{"formula": "tetragonal ordered Mg₀.₅Zn₀.₅Se₀.₂₅Te₀.₇₅", "sg": "P4̄m2", "xc": "PBE0", "computed band gap [eV]": 3.17}
{"formula": "CdCuO2", "sg": "I-42d", "xc": "OFR2", "magnetic moment [μB per atom]": 0.25}